{"compound": "HfZrO4", "space_group": "Pc", "system": "W on Hf's site next to interstitial H, net spin 1 μB at charge -2 and 0 μB at charge -3, in a metastable form at charge -3", "method": "DD-r2SCAN", "remark": "such values missed their lab check", "relaxation energy (charge -2, from the geometry of charge -3) [eV]": 0.81, "Huang Rhys factor (charge -2, from the geometry of charge -3)": 23, "effective phonon energy (charge -2, along the -2/-3 configuration coordinate) [meV]": 28, "relaxation energy (charge -3, from the geometry of charge -2) [eV]": 0.73, "Huang Rhys factor (charge -3, from the geometry of charge -2)": 20, "effective phonon energy (charge -3, along the -2/-3 configuration coordinate) [meV]": 26}
{"compound": "isolated system of one neutral rhenium atom and one neutral iridium atom", "system": "lowest electronic state found, relative to the separated-atom limit", "method": "scalar-relativistic LDA", "remark": "not checked against measurements", "interaction energy (0.45 Å apart) [eV]": 7577.0, "interaction energy (0.5 Å apart) [eV]": 5318.0, "interaction energy (0.6 Å apart) [eV]": 2685.7, "interaction energy (0.7 Å apart) [eV]": 1465.4, "interaction energy (0.8 Å apart) [eV]": 833.6, "interaction energy (0.9 Å apart) [eV]": 486.3}
{"compound": "zinc-blende AlAs", "space_group": "F-43m", "system": "Al on the As site (AlAs), net magnetization 2 μB (q = +2), 3 μB (q = +1)", "method": "r2SCAN + one-dimensional multiphonon theory with HSE06 coupling", "remark": "one charge is never the lowest (negative U); one charge would lose its carrier to a band; such values missed their lab check badly, and real capture can be far faster", "direct multiphonon capture cross-section at 300 K (hole capture at charge +1) [cm²]": 2.5e-19}
{"compound": "pristine Si₀.₅Ge₀.₅(100) with buckled dimers in a p(2×2) arrangement", "system": "C atom (bonded to 3 H and Si; one of 3 alike) of intact adsorbed SiMe3Cl, adsorbed at a surface density of 0.82 × 10¹⁴ per cm²", "method": "r2SCAN+rVV10", "remark": "one random arrangement of the alloy; at best metastable, as a reacted form is lower", "bond length C-H [Å]": 1.09, "bond length C-Si [Å]": 1.85, "height above the adsorbate-free surface's top heavy atom [Å]": 3.0}
{"compound": "beta-Si3N4", "space_group": "P63/m", "system": "O on N's site next to a vacancy of N, on the N site with 3 Si neighbours at a mean 1.73 Å and the N site with 3 Si neighbours at a mean 1.74 Å, net spin 1 μB at charge -1 and 0 μB at charge -2", "method": "r²SCAN", "remark": "from an extrapolated curve; such barriers missed their lab check, and real ones can be far lower", "classical capture barrier from the configuration-coordinate curves (hole capture at charge -2) [eV]": 1.76}
{"compound": "m-HfO₂", "system": "Y-Nb pair (YHf–NbHf), charge -1, spin 1/2, about C1 symmetry, nucleus: Hf with 7 O at 2.06 to 2.25 Å, 3.44 Å from the atom with the most spin", "method": "PBEsol on HSE06 geometries", "remark": "hardly checked against measurements for such a metal; the isotropic part lacks core polarization", "isotropic ¹⁷⁷Hf hyperfine coupling a [MHz]": 12.0, "axial ¹⁷⁷Hf hyperfine coupling b (A∥ = a + 2b) [MHz]": -0.23}
{"compound": "ZrO₂:Nd (Pca2₁, 6.25% cation-site substitution, 1.56% of O sites vacant for charge balance)", "system": "Zr₃₀Nd₂O₆₃ SQS supercell, one configuration, matched to the polar phase's (001) plane at -2% biaxial strain, own lowest-energy orientation", "method": "HSE06 on r2SCAN+rVV10 geometries", "remark": "not checked against measurements", "energy relative to the polar Pca21 film [meV per formula unit]": -21.1}
{"compound": "rutile TiO₂", "space_group": "P4₂/mnm", "system": "Tc on the Ti site (TcTi), charge -2, spin 3/2, about Cs symmetry, nucleus: O with 3 Ti at 1.87 to 2.03 Å, 4.58 Å from the atom with the most spin", "method": "r2SCAN on HSE06 geometries", "remark": "this charge is never the stable one; the sign means little, as η is near 1", "quadrupole coupling eQVzz/h of ¹⁷O [MHz]": 1.09}
{"compound": "gaseous P(NEt2)2(OH)", "system": "name: bis(diethylamino)(hydroxy)phosphine", "method": "ωB97M-V//ωB97X-D3(BJ)", "change in the cation's energy on relaxing from the neutral's geometry [eV]": -0.32}
{"compound": "cubic SiC", "space_group": "F-43m", "system": "O on C's site at the C core of the Lomer edge dislocation, Burgers vector 1/2⟨110⟩, line along ⟨110⟩, glide plane (001), core structure: 5/7 ring, one defect per 12.3 Å of line", "method": "HSE06 on r2SCAN geometries", "remark": "the same calculation in r2SCAN missed its lab check in Si; may be much too strong, as the cell's other dislocations add to the shear; the crystal between the cell's cores is strongly sheared", "binding energy to the dislocation (positive if they attract, Fermi level 0.34 eV above the valence band) [eV]": 1.22, "binding energy to the dislocation (positive if they attract, Fermi level 2.18 eV above the valence band) [eV]": 1.80}
{"compound": "HfSiO₄ (amorphous)", "system": "reaction Si-O + H2S → Si-SH + H-O of one molecule with one Si-O bond, bond with the minimum transition-state energy among those sampled", "method": "rev-vdW-DF2 on r2SCAN+rVV10 geometries", "remark": "barely checked against measurements; a learned potential made the glass; probably about 0.2 eV too low, to judge by coupled cluster on molecules; the search is unsure in glasses with a metal; the molecule may have easier ways to react; the attacked bond doesn't fully break; a higher saddle may lie on the way; includes the molecule's move from another atom, where it may react more easily", "activation barrier (from the molecule's lowest state beside the bond) [eV]": 0.57}
{"compound": "RuSi", "space_group": "Pm-3m", "system": "Ag migration by the interstitial mechanism", "method": "r²SCAN", "remark": "not checked against measurements; sensitive to the numerical settings", "migration barrier (in all three dimensions) [eV]": 1.68, "solution energy at the highest saddle (against bulk Ag) [eV]": 9.95}
{"compound": "the reaction cyclo[CH(O)CH2CH2CHCHCH2CH2CH]* → cod* + O* on Ir(100)", "system": "cod: 1,5-cyclooctadiene", "method": "optB88-vdW//rev-vdW-DF2", "remark": "the same calculation in rev-vdW-DF2 missed its lab check", "activation barrier from the adsorbed reactant [eV]": 0.64}
{"compound": "gaseous GaMe2(nPr)", "system": "name: dimethyl(propyl)gallium", "method": "G0W0@ωB97X-D3(BJ)//ωB97X-D3(BJ)", "remark": "not checked against measurements", "binding energy of occupied level 14 (counted from the highest, with levels of like energy grouped) [eV]": 25.2, "binding energy of occupied level 15 (counted from the highest, with levels of like energy grouped) [eV]": 25.3}
{"compound": "gas-phase dissociative electron attachment e⁻ + ZnCpMe → ZnMe + Cp⁻", "method": "CCSD(T)//ωB97X-D3(BJ)", "remark": "not checked against measurements", "thermochemical threshold energy at 0 K [eV]": 1.58}
{"compound": "amorphous In-Ga oxide (In:Ga = 1:5)", "system": "O atom (bonded to 3 Ga; 3.23 Å from the defect) at interstitial H (charge -1; as a hydroxyl; nearest metals Ga at 2.6 Å, Ga at 2.6 Å, Ga at 2.7 Å, Ga at 2.8 Å and Ga at 3.0 Å)", "method": "LAK on r2SCAN geometries", "remark": "such values missed their lab check; a learned potential made the glass; metals trap two of the electrons, and in HSE06 such forms are almost never as stable as charge +1; includes a lasting rearrangement of the glass; the sign means little, as η is near 1", "quadrupole coupling C_Q of ¹⁷O [MHz]": -3.70}